Task: estimate the harmonic transition-state theory on rev-vdW-DF2 result for the elementary step HCOOH* → COOH* + H* on CO-covered Ru(0001) with 9.8 preadsorbed CO per nm² (1.02 nm² surface supercell) (remark: this method missed its lab check on clean surfaces' barriers; any barrier to entering the layer is left out).
Answer: common logarithm of the reaction probability per surface collision from the gas phase at 300 °C, layer blocking not included -3.0

Q: What does harmonic transition-state theory on optB88-vdW//rev-vdW-DF2 give for the reaction Rh(C2H4)2(Cp)* → Rh(cyclo[CCHCHCHCH])(C2H4)2* + H* on Rh(111) precovered with 10.2 O per nm² (1.57 nm² surface supercell) (remark: the same calculation in rev-vdW-DF2 missed its lab check on clean surfaces' barriers; any barrier to entering the layer is left out; may be too fast, as any rise to the separated fragments isn't counted)?
A: The common logarithm of the reaction probability per surface collision from the gas phase at 300 °C, layer blocking not included is 0.0.

Q: What does harmonic transition-state theory on r2SCAN+rVV10//rev-vdW-DF2 give for H2O* dissociation to OH* and H* on the Mo(110) surface at a Cp precoverage of 2.3 nm⁻² (1.75 nm² surface supercell) (remark: the same calculation in rev-vdW-DF2 missed its lab check on clean surfaces' barriers; any barrier to entering the layer is left out)?
A: The common logarithm of the reaction probability per surface collision from the gas phase at 300 °C, layer blocking not included is 0.0.

Q: What does harmonic transition-state theory on optB88-vdW//rev-vdW-DF2 give for the reaction Ni(tmeda)Cl2* → Ni(CH3N(CH3)CH2CHN(CH3)CH3)Cl2* + H* on Al/Ni-terminated NiAl(110) precovered with 12.2 Al per nm² (1.64 nm² cell, tmeda: tetramethylethylenediamine) (remark: the same calculation in rev-vdW-DF2 missed its lab check on clean surfaces' barriers; the surface itself rearranges; only an estimate, as no saddle converged; may be too fast, as any rise to the separated fragments isn't counted)?
A: The log10 of the reactive sticking probability at 300 °C is 0.0.